Formula, Case, Functional, Remark, Ionization potential [eV]
InS, "2D slab, ε_biax = +1.5% in plane", DFT (PBE), -, 6.27
Ge₂SSe, 2D slab, DFT (PBE), -, 4.71
Hf2ZrS3Se3, "sheet, +2% uniaxial strain along a shortest lattice vector, other dimensions held", HSE06@PBE, -, 6.36
WMoSe4, "sheet, +0.75% uniaxial strain along a shortest lattice vector", DFT (PBE), "doubtful: the k-points may have missed a band edge, or a crossing of bands", 5.22
Sb₂S₃, 2D slab, r2SCAN+D4, -, 6.31
MoS₂, 2D slab, DFT (PBEsol), -, 6.03
WSeTe, "sheet, +1.2% biaxial strain in its plane", HSE06@PBE, -, 4.97
SnS2, sheet, DFT (PBE), -, 6.82
Zr4SSe7, "sheet, +3% biaxial strain in its plane", WC, -, 5.93
InSe, 2D slab, HSE06 hybrid DFT, -, 6.50
WMoO6, sheet, DFT (PBE), doubtful, 8.85
SnScSbS₄, 2D slab, DFT (PBEsol), doubtful, 5.22